Nb$_3$As [Pm-3n], +1.12% shear, axes [001] and [110] | GGA-PBEsol | elastic strain energy 0.586 meV atom⁻¹ | σ$_{shear}$ 1.003 GPa
Cs2CuF6 [Fm-3m], -4.5% biaxial strain in the (001) plane, other dimensions held | PET-OMat-S (machine-learned potential) | elastic strain energy 9.140 meV atom⁻¹ | mean biaxial stress (tension positive) -1.835 GPa